DFT results

Formula, Symmetry, System, Theory, Remark, Result
Fe1 Ni7, P4/mmm, "neutral iron-on-nickel antisite defect (Fe_Ni) (site 3 of 3), 32-site supercell", DFT (PBEsol), -, density of states within about 0.4 eV of the Fermi level 1.128 states/eV per atom; spin polarisation near the Fermi level -56.90 %; net spin moment of the cell 30.4 μB; largest spin moment on one atom 2.821 μB
Mo2 Ta2 W3, C2/m, "neutral molybdenum-on-tungsten antisite defect (Mo_W) (8-fold site), 28-site supercell", OFR2, -, density of states within about 0.4 eV of the Fermi level 0.551 states/eV per atom
Ca1 Pt5 Sb1, P-1, -, OFR2, -, density of states within about 0.4 eV of the Fermi level 0.608 states/eV per atom
BaMgAu2Ga, I-4m2, -, mBEEF, -, density of states within about 0.4 eV of the Fermi level 0.505 states/eV per atom
Cu3 Pd13, Amm2, "neutral palladium-on-copper antisite defect (Pd_Cu) (next to 2 Cu and 10 Pd), 32-site supercell", r²SCAN+D3(BJ), -, density of states within about 0.4 eV of the Fermi level 1.415 states/eV per atom
Ba2CuO3, Immm, "As substituting for O (next to 2 Cu), 1 in 15", vdW-DF, -, density of states within about 0.4 eV of the Fermi level 0.207 states/eV per atom
Y6RhTe2, P31m, "Cl substituting for Te, 1 in 6", r²SCAN+SOC, "doubtful: the cells may differ in a second way, such as a distortion that only some of them made, so their differences needn't come from the stated change", density of states within about 0.4 eV of the Fermi level 0.881 states/eV per atom
Rh2 Zr1, Pnma, -, vdW-DF-cx, -, density of states within about 0.4 eV of the Fermi level 0.702 states/eV per atom
ZrNi4Cu, F-43m, -, HSE06 hybrid DFT, -, density of states within about 0.4 eV of the Fermi level 0.398 states/eV per atom
Ag2 Al4 Cu1 Ir1, P3m1, "nickel substituting for iridium (Ni_Ir), 1 of 4 replaced", DFT (PBEsol), -, density of states within about 0.4 eV of the Fermi level 0.233 states/eV per atom
Au1 Ga1 Sc1, P6_3/mmc, "neutral gold-on-gallium antisite defect (Au_Ga), 36-site supercell", r²SCAN+D3(BJ)-ATM, -, density of states within about 0.4 eV of the Fermi level 0.462 states/eV per atom
Ca1 Cu2 Ga2 Sc1, P-3m1, "neutral calcium vacancy (V_Ca), 36-site supercell", DFT (PBEsol), -, density of states within about 0.4 eV of the Fermi level 0.555 states/eV per atom